First-principles data

Within r2SCAN, monoclinic Zn$_{3}$Se$_{2}$S in Cc is found to have a modulus of rigidity (G) of 32 GPa and a Young's modulus of 84 GPa. monoclinic Cu$_{13}$Ge$_{2}$ (copper germanide) in C2/m was studied in r2SCAN, where its modulus of rigidity (G) equals 46 GPa and its Young's modulus equals 125 GPa. cubic LiCu$_{3}$TiTe$_{4}$ (lithium copper titanium telluride) in P$\bar{4}$3m was studied in r2SCAN, where its modulus of rigidity (G) equals 17 GPa and its Young's modulus equals 45 GPa. cubic Ga$_{4}$AsP$_{3}$ in P$\bar{4}$3m was studied in r2SCAN, where its modulus of rigidity (G) equals 55 GPa and its Young's modulus equals 136 GPa. Within r2SCAN+rVV10, SrZnF4 in I41/a is found to have a modulus of rigidity (G) of 17 GPa and a Young's modulus of 47 GPa. Within r2SCAN+rVV10, triclinic Hg$_{7}$Cd$_{8}$OsTe$_{8}$Se$_{8}$ in P1 is found to have a modulus of rigidity (G) of 11 GPa and a Young's modulus of 30 GPa. Within r2SCAN, monoclinic Ba$_{2}$CaUO$_{6}$ (barium calcium uranium oxide) in P2$_{1}$/c is found to have a modulus of rigidity (G) of 45 GPa and a Young's modulus of 119 GPa. Within r2SCAN+rVV10, orthorhombic Li$_{2}$PbI$_{4}$ (lithium lead iodide) in Cmmm is found to have a modulus of rigidity (G) of 10 GPa and a Young's modulus of 26 GPa. Pt6Cu2Al in P42/mnm was studied in r2SCAN, where its modulus of rigidity (G) equals 78 GPa and its Young's modulus equals 211 GPa. Within r2SCAN, the neodymium cobalt boride NdCo2B2 in I4/mmm, tetragonal is found to have a modulus of rigidity (G) of 99 GPa and a Young's modulus of 244 GPa. cubic Tb$_{16}$WP$_{15}$ (terbium tungsten phosphide) in Im$\bar{3}$m was studied in PBEsol, where its modulus of rigidity (G) equals 55 GPa and its Young's modulus equals 138 GPa. triclinic SrCaCo(PO$_{4}$)$_{2}$ in P$\bar{1}$ was studied in r2SCAN+U, where its modulus of rigidity (G) equals 39 GPa and its Young's modulus equals 102 GPa. Within r2SCAN+rVV10, Hg2Cd3SeS4 in I-4m2 is found to have a modulus of rigidity (G) of 14 GPa and a Young's modulus of 38 GPa. monoclinic RhGeTe$_{4}$ in C2/m was studied in r2SCAN+D4, where its modulus of rigidity (G) equals 22 GPa and its Young's modulus equals 59 GPa. Within r2SCAN, orthorhombic copper(I) arsenide in Pmmn is found to have a modulus of rigidity (G) of 32 GPa and a Young's modulus of 89 GPa. Experimentally, NbIr (L1_0, P4/mmm) has a Young's modulus of 268 GPa. Within r2SCAN, NbIr in Pmma is found to have a modulus of rigidity (G) of 94 GPa and a Young's modulus of 254 GPa.